Compound, Space group, System, Method, Remark, ⟨vF⟩ [10⁵ m/s]
cubic Pd3Rh, No. 221, on the lattice of Pd3Ag, r2SCAN+D3(BJ)-ATM, doubtful, 2.543